| compound | symmetry | measured | theory | formation energy from the elements [eV per atom] |
|---|---|---|---|---|
| monoclinic PbTi2O6 | No. 12 | - | DFT (r2SCAN) | -2.52 |
| N-Nb2O5 | - | Nb2O5 (phase not stated): formation enthalpy -1905 kJ/mol (298 K) | r2SCANh | -2.90 |
| In2Ti2O7 | Fd-3m | - | r2SCAN+U | -2.58 |
| tetragonal Zn2AsI | No. 122 | - | hybrid DFT (HSE06) | -0.44 |
| rhombohedral La2TeBr2 | No. 166 | - | r2SCAN+rVV10 | -1.95 |
| Ag2ZnGeS4 | Pc | Ag2ZnGeS4 (phase not stated): formation enthalpy -449.2 kJ/mol (298 K) | DFT (r2SCAN) | -0.49 |
| cubic Ac4Ir6O19 | No. 197 | - | DFT (r2SCAN) | -1.93 |
| monoclinic Sc2WC2 | No. 12 | - | DFT (r2SCAN) | -0.54 |
| L21 MgNi2Sb | - | - | DFT (r2SCAN) | -0.20 |
| trigonal Ba2Bi2Te5 | No. 164 | - | vdW-DF-cx | -0.88 |
| orthorhombic Sm3Rh3Al | No. 63 | - | DFT (r2SCAN) | -0.86 |
| orthorhombic La3Pd4Ge4 | No. 71 | - | DFT (r2SCAN) | -0.97 |
| triclinic SmB6O8[B(OH)3](OH)5 | No. 2 | - | r2SCAN+rVV10 | -2.18 |
| tetragonal Ta2Ru | No. 139 | - | DFT-PBEsol | -0.28 |
| tetragonal Ca5Au3 | No. 140 | - | DFT (r2SCAN) | -0.71 |
| cubic Mn3Co20B6 | No. 225 | - | DFT (r2SCAN) | -0.13 |